Calculated properties

## non-crystalline InGaZnO4, O atom (bonded to 2 In and 2 Ga at 1.90 to 2.26 Å), defect-free, quenched sample 8
r²SCAN with semicore states results
remark: such values missed their lab check; a learned potential made the glass
¹⁷O quadrupole coupling C_Q (eQV_zz/h): 2.44 MHz

## amorphous phase of In-Ga-Zn-O with 2:1:1 cation stoichiometry, O atom (bonded to 3 In and 1 Ga; 3.67 Å from the defect) at interstitial H (charge -1; as H on metal; nearest metals In at 1.8 Å, In at 1.9 Å, Ga at 2.8 Å, In at 3.4 Å and Ga at 3.5 Å)
HSE06 on r²SCAN geometries results
remark: such values missed their lab check; a learned potential made the glass; usually not the lowest form at this charge
¹⁷O quadrupole coupling C_Q (eQV_zz/h): -3.57 MHz

## amorphous In-Ga oxide (In:Ga = 1:1), O atom (bonded to 2 In and 1 Ga; to 2 In and 2 Ga without the defect; 3.46 Å from the defect) at interstitial H (charge -1; as a hydroxyl; nearest metals In at 2.4 Å, Ga at 2.5 Å, In at 2.5 Å, In at 2.7 Å and Ga at 3.0 Å)
LAK on r²SCAN geometries results
remark: such values missed their lab check; a learned potential made the glass; metals trap two of the electrons, and in HSE06 such forms are almost never as stable as charge +1; includes a lasting rearrangement of the glass
¹⁷O quadrupole coupling C_Q (eQV_zz/h): 4.06 MHz

## amorphous phase of In-Ga-Zn-O with 2:2:1 cation stoichiometry, O atom (bonded to 2 In and 1 Ga; 2.54 Å from the defect) at interstitial H (charge -1; as H on metal; nearest metals In at 1.8 Å, In at 2.1 Å, Ga at 3.3 Å, Zn at 3.4 Å and In at 3.6 Å)
LAK on r²SCAN geometries results
remark: such values missed their lab check; a learned potential made the glass; usually not the lowest form at this charge
¹⁷O quadrupole coupling C_Q (eQV_zz/h): 4.99 MHz

## amorphous phase of In-Ga-Zn-O with 1:1:2 cation stoichiometry, O atom (bonded to 1 In and 3 Zn; 2.69 Å from the defect) at interstitial H (charge -1; as H on metal; nearest metals In at 1.8 Å, In at 2.0 Å, In at 2.9 Å, Zn at 3.0 Å and Zn at 3.0 Å)
LAK on r²SCAN geometries results
remark: such values missed their lab check; a learned potential made the glass; usually not the lowest form at this charge; includes a lasting rearrangement of the glass
¹⁷O quadrupole coupling C_Q (eQV_zz/h): 1.81 MHz

## non-crystalline Ga2O3, O atom (bonded to 3 Ga; to 4 Ga without the defect; 3.52 Å from the defect) at interstitial H (charge -1; as a hydroxyl; nearest metals Ga at 2.0 Å, Ga at 2.5 Å, Ga at 2.5 Å, Ga at 3.1 Å and Ga at 3.7 Å)
r2SCAN results
remark: such values missed their lab check; a learned potential made the glass; metals trap two of the electrons, and in HSE06 such forms are almost never as stable as charge +1
¹⁷O quadrupole coupling C_Q (eQV_zz/h): 3.89 MHz
asymmetry parameter η of the electric field gradient tensor: 0.70

## non-crystalline In2O3, O atom (bonded to 4 In; 3.27 Å from the defect) at an O vacancy (charge +2; the missing O was bonded to 3 In; nearest metals In at 2.1 Å, In at 2.5 Å, In at 3.3 Å, In at 3.4 Å and In at 3.5 Å)
r2SCAN results
remark: such values missed their lab check; a learned potential made the glass; includes a lasting rearrangement of the glass; the sign means little, as η is near 1
¹⁷O quadrupole coupling C_Q (eQV_zz/h): 2.75 MHz
asymmetry parameter η of the electric field gradient tensor: 0.97

## amorphous phase of In-Ga-Zn-O with 4:2:3 cation stoichiometry, O atom (bonded to 3 In; 2.77 Å from the defect) at an O vacancy holding two H (charge +2; as one H on metal and a hydroxyl; the missing O was bonded to 3 In; nearest metals In at 2.1 Å, In at 2.5 Å, Zn at 2.8 Å, In at 2.9 Å and Zn at 3.4 Å)
r2SCAN results
remark: such values missed their lab check; a learned potential made the glass
¹⁷O quadrupole coupling C_Q (eQV_zz/h): 5.66 MHz
asymmetry parameter η of the electric field gradient tensor: 0.73